Computed values

Crystal	Space group	System	Theory	Remark	Result
single Sn adatom on a free-standing pristine 1T-SnS2 monolayer	-	-	rev-vdW-DF2 on r²SCAN+rVV10 geometries	not checked against measurements; may not be converged; the highest hop lies on one face, not in the crossing	through-sheet diffusion barrier from where the atom lands 1.77 eV
phosphosilicate glass with one P to eight Si (modelled as Si32P4O74)	-	one triplet O2 molecule, at one cell's lowest site, centred 2.73 Å from the nearest atom of the undisturbed glass, closest contact O to O 2.78 Å	PBE0-D3(BJ) on r²SCAN+rVV10 geometries	not checked against measurements; the glass is a bond-switching model; the search can miss sites where the gas takes an electron or reacts	dissolution energy (referenced to the free gas, negative if favorable) -0.14 eV
a-InGaZnO4 obtained at a quenching rate of 270 K ps⁻¹	-	In atom (bonded to 5 O; 2.84 Å from the defect) at an O vacancy holding one H (charge +1; as H on metal; the missing O was bonded to 2 In, 1 Ga and 1 Zn; nearest metals Ga at 1.8 Å, Zn at 2.2 Å, In at 2.6 Å, In at 2.8 Å and Ga at 3.3 Å)	HSE06 on r²SCAN geometries	such values missed their lab check, which had only other elements; a learned potential made the glass	indium-115 quadrupolar coupling C_Q -338 MHz
free-standing single layer of 1T-SnSe2 with one adsorbed aluminum atom	-	-	dielectric-dependent range-separated hybrid r²SCAN	a shallow level, mostly set by the cell's size; depends on the cell's size; such values missed their lab check	(+/0) donor level above the valence band 1.60 eV; (+/0) donor level below the conduction band 0.76 eV; ε(+1/0) − E_vac -5.45 eV
splitting of surface-bound MoCl2 into surface-bound MoCl and one chlorine adatom on the (001) face of beta-Mo2N terminated by molybdenum and nitrogen	-	-	harmonic transition-state theory on RPBE//rev-vdW-DF2	-	log10 of the rate constant of the forward reaction in s⁻¹ at 200 °C 5.3; log10 of the rate constant of the forward reaction in s⁻¹ at 300 °C 6.6; log10 of the rate constant of the forward reaction in s⁻¹ at 400 °C 7.6; lg(k_rev/s⁻¹) at 300 °C, site-normalised, unit coverages 7.1
an O vacancy in a stack of monoclinic HfO2(001) between Ti3AlC(001) electrodes	-	2.0 Å from the electrode's outer plane at interface 2, at a site bonded to 1 Al + 2 Hf, 7.5×10¹³ per cm²	DFT (PBEsol)	one site in one model; not checked against measurements	formation energy with the electron reservoir at the electrode Fermi level and O2 molecules as the atomic reservoir 5.60 eV; O scavenging energy, site to electrode interstitial (negative if favorable) 1.43 eV; gettering energy of this site's O at pre-existing C vacancies in the electrode (negative = favorable) -0.07 eV; energy to move O from this site to the nearer interface (negative if favorable) 0.24 eV
Al3Sc	Pm-3m	freestanding 2.36 nm (111) film, at 300 K, for charge transport in the [1-21] direction in a slab of 10 atomic planes	r2SCAN meta-GGA	not checked against measurements	G_ball/W (ΔEF = -0.2 eV) 12.5 G₀/nm; G_ball/W (ΔEF = -0.1 eV) 12.0 G₀/nm; G_ball/W (ΔEF = +0.1 eV) 10.8 G₀/nm; G_ball/W (ΔEF = +0.2 eV) 9.95 G₀/nm
2H-WS2	-	substitutional Pb on the W site (Pb_W)	r²SCAN+rVV10	this charge state isn't settled	distance between Pb and its nearest neighbor S in the 0 charge state 2.57 Å; distance of the Pb atom from the lattice site, charge 0 0.07 Å
freestanding (011)-oriented nonpolar Pbcn ZrO2 thin film with a thickness of 3 cation layers	-	Miller indices referred to a 5.0 × 5.6 × 5.2 Å cell, clean surface	one-shot HSE06 on r²SCAN+rVV10 orbitals and geometries	not checked against measurements; the Pbcn crystal isn't quite a minimum; the film left that phase as it relaxed, and what it became depends on the search; the k-mesh can miss a band edge	two-surface average ionization energy (IE) 8.38 eV; EA (average of both surfaces) 3.00 eV; calculated Eg (counting any surface states) 5.38 eV
polar orthorhombic (Pca21) ZrO2 with Al on 3.12% of the cation sites and Ta on 3.12% of the cation sites	-	stress-free, one quasi-random Zr30AlTaO64 cell	DFT-LDA	-	mean static dielectric constant at fixed strain 24.9; static dielectric constant along the long a axis at fixed strain 21.2; εb at fixed strain (static) 27.1; static k value along the polar c axis at fixed strain 26.5
surface step MoHF4* + H* → MoF4* + H2* on the (110) face of molybdenum	-	-	RPBE//rev-vdW-DF2	this method puts whole depositions too far uphill	reaction energy E_rxn, non-interacting separate adsorbates 0.56 eV
HBr-covered InP(110) (0.7 HBr/nm², initially bare)	-	A = 1.47 nm² per surface cell	r²SCAN+rVV10	from a provisional projection	H-P ICOHP (avg.), added H attached to 1 P -6.44 eV; mean H-P bond order (ICOBI) for added H bonded to 1 P 0.96
Cu2Al3	P-3m1	vacancy-mediated Cu self-diffusion jump, migration path of 4.1 Å, initial-to-final site vector (1, 1, 0) in crystal coordinates	RPBE + a wind-force scattering model	the same calculation in r2SCAN missed its lab check; the jump passes through an intermediate minimum	wind effective valence times resistivity, K, with the current parallel to the atomic jump (negative sign for a wind force along the electron flow) -90 uOhm cm
Nd-substituted TiO2 in the brookite phase (2 Nd replacing Ti, 1 O vacancy, 8-f.u. cell)	-	most stable configuration found, cell and ions fully relaxed, P-1 symmetry	r²SCAN+rVV10	not checked against measurements; the brookite cell is probably only metastable; the brookite cell is partly reconstructed; the brookite cell's phonons weren't tested	smallest lattice constant 5.684 Å; length of the intermediate cell axis 5.745 Å; largest unit cell length 9.912 Å; cell volume per formula unit 39.96 Å^3; maximum ionic displacement relative to the ideal sites 1.27 Å
the reaction Rh(CH2CHCH2)(CH2CHCH)* → Rh(CH2CHCH2)* + CH2CHCH* on Rh(211)	-	-	optB88-vdW//rev-vdW-DF2	the same calculation in rev-vdW-DF2 missed its lab check; the saddle has no imaginary mode on a rigid slab	activation energy (Ea) relative to the adsorbed reactant state 0.18 eV
orthorhombic Pca2_1 ZrO2 with Gd and Ge on 6.25% and 3.12% of the cation sites and compensating V_O on 1.56% of the O sites	-	zero pressure, one Zr29Gd2GeO63 SQS	HSE06 hybrid DFT	not checked against measurements	mean electronic dielectric constant 4.59
Si-substituted Pca2₁ Hf0.5Zr0.5O2, 3.12% of cation sites	-	zero external stress, single Zr16Hf15SiO64 SQS cell, concerted ferroelectric switching by O migration across the cation layers via Pbcm	r²SCAN+rVV10	not checked against measurements	polarization reversal barrier 158.1 meV per formula unit; ΔE between final and initial polarization states, E_final − E_initial, with dopants kept on their original sites 2.2 meV per formula unit; c-axis spontaneous polarization, half the polarization change on switching 71.7 μC cm⁻²
Cu(111) (clean surface)	-	reaction CoCp2 → Co(C5H5)* + C5H5* (CoCp2 = bis(cyclopentadienyl)cobalt) at a full inhibitor layer of butanethiol (bound by BuSH → C4H9S* + ½ H2; 6.1 per nm²), less one molecule per cell,, slab cell with a surface area of 1.48 nm²	optB88-vdW//r²SCAN+rVV10	not checked against measurements; a surface atom is drawn up, over an unknown barrier; from a constrained structure, not a true saddle	apparent barrier (transition state vs. separated reactants) 3.15 eV; Ea from the adsorbed state 3.85 eV; ΔETS, inhibited minus uninhibited surface, each at its best site 2.53 eV
gas-phase ion-pair dissociation e⁻ + MoClI → MoI⁺ + Cl⁻ + e⁻	-	-	r²SCAN-D4//ωB97X-D3(BJ)	not checked against measurements	thermochemical threshold at 0 K 8.16 eV
amorphous In-Ga-Zn-O (In:Ga:Zn = 5:1:6)	-	Zn atom (neighbours O at 1.93, 1.94, 2.05 and 2.38 Å; nearest metal In at 3.01 Å; 1.83 Å from the defect) at an O vacancy (charge +1; the missing O was bonded to 1 In and 3 Zn; nearest metals Zn at 1.8 Å, In at 2.0 Å, Zn at 2.5 Å, Zn at 2.8 Å and Zn at 3.7 Å)	r2SCAN meta-GGA	a learned potential made the glass; it may ionize in a larger cell; this form is never the stable one in HSE06	spin-up minus spin-down s-electron count in the atomic PAW sphere 0.020 electrons; p spin population ρp inside the atom's PAW sphere 0.026 electrons; d-projected spin population within the atomic PAW sphere 0.012 electrons
adsorbed OsO4 on hydroxylated alpha-Al2O3(0001), 15.3 bridging OH/nm²	-	adsorbed without dissociation, 0.73/nm²	HSE06-D3//r²SCAN+rVV10	not checked against measurements	E_slab+ads − E_slab − E_ads,free -0.72 eV
sp²-bonded amorphous phase of BN	-	one H2 molecule, lowest-energy solute site in one amorphous cell, centred 2.85 Å from the nearest atom of the solute-free host, minimum solute–host separation r(H–B) = 2.69 Å	r²SCAN+rVV10	not checked against measurements; the glass is a bond-switching model; for the intact gas, which may also react with the glass	dissolution energy (referenced to the free gas, negative if favorable) -0.16 eV; zero-point energy correction to the solution energy 0.08 eV
gaseous FeMe2	-	name: dimethyliron	binary-encounter-Bethe (BEB) theory on Hartree-Fock orbitals with an ωB97M-V threshold	not checked against measurements; Hartree-Fock's electronic state may differ from DFT's	σ_ion (total, electron impact, 10 eV) 0.114 Å²; σ_ion (total, electron impact, 12 eV) 0.524 Å²; σ_ion (total, electron impact, 15 eV) 1.56 Å²; σ_ion (total, electron impact, 20 eV) 3.82 Å²; σ_ion (total, electron impact, 30 eV) 6.86 Å²; σ_ion (total, electron impact, 50 eV) 9.24 Å²
aqueous cleavage of the Si-C bond of Si(OH)3-C2H5 (a cluster model of a low-k film, as made or after a plasma) by water	-	3 further explicit waters, in pure water, dissociative path	ωB97M-V/C-PCM//B3LYP-D4	this method missed its lab check; the change with temperature is unreliable	log10(k_Eyring/s⁻¹) per bond at 80 °C in pure water -19.7; log10(k_Eyring/s⁻¹) per bond at 160 °C in pure water -15.3
gas-phase reaction COF2 → COF + F	-	-	ωB97M(2)//PBE0-D3(BJ)	-	bond dissociation enthalpy (BDE) at 298 K 504.8 kJ/mol
amorphous In-Ga-Zn-O (In:Ga:Zn = 4:2:3)	-	Zn atom (bonded to 5 O at 1.98 to 2.32 Å), melt-quench model no. 4, without defects	r²SCAN with semicore states	such values missed their lab check; a learned potential made the glass	⁶⁷Zn quadrupole coupling constant (C_Q) -11.6 MHz
chlorine incorporated in place of oxygen in an amorphous oxide of In, Ga and Zn in the atomic ratio 1:1:2	-	charge -1, as a chloride ion, with two electrons trapped near it, with Cl bonded to Zn at 2.53 Å, In at 2.57 Å, Zn at 2.71 Å, In at 2.77 Å	r2SCAN meta-GGA	a learned potential made the glass; in a larger cell the conduction band may take its electrons	highest local vibrational mode frequency of the defect (harmonic, frozen host) 250 1/cm; Bader effective charge of that Cl -0.67 e
amorphous In-Zn oxide (In:Zn = 1:1)	-	O atom (neighbours Zn at 1.97 Å (which has 4 O), In at 2.15 Å (5 O), In at 2.22 Å (6 O), In at 2.28 Å (5 O); 5.39 Å from the defect) at an O vacancy holding one H (charge 0; as H on metal; the missing O was bonded to 2 In and 2 Zn; nearest metals In at 2.0 Å, Zn at 2.1 Å, In at 2.2 Å, Zn at 2.3 Å and Zn at 3.0 Å)	HSE06 on r²SCAN geometries	not checked against measurements; a learned potential made the glass; it may ionize in a larger cell; this form is never the stable one in HSE06	¹⁷O isotropic hyperfine coupling constant -52.2 MHz; oxygen-17 principal hyperfine parameter A of smallest magnitude -39.6 MHz; intermediate-magnitude principal value of the ¹⁷O hyperfine tensor -39.8 MHz; principal value of A(¹⁷O) with the largest magnitude -77.4 MHz
amorphous SiO2 of low density	-	reaction Si-O + HF → Si-F + H-O of one molecule with one Si-O bond, at one 1.61 Å bond picked for a low transition state, with the attacked Si bonded to 4 O, and the leaving O to 2 Si at an angle of 125° to the bond	r²SCAN on r²SCAN+rVV10 geometries	the same calculation in r2SCAN+rVV10 missed its lab check on reaction energies; the glass is a bond-switching model	energy change on reaction, starting from the free gas and the gas-free glass (negative when favoured) -0.28 eV
(010) face of MnP-type PtSi with an isolated F adatom in each surface cell	-	surface area per cell: 134 Å²	r2SCAN meta-GGA	-	mean Si-F bond length between added atoms and substrate 1.60 Å
gas-phase dissociation BCl2(OSiMe3)⁺ → BCl(OSiMe3) + Cl⁺	-	-	ωB97M-V//ωB97X-D3(BJ)	not checked against measurements	0 K dissociation energy 8.50 eV
Rh3Si4	Pnma	-	optB88-vdW//rev-vdW-DF2	-	heat of formation at 298 K from harmonic phonons -0.608 eV per atom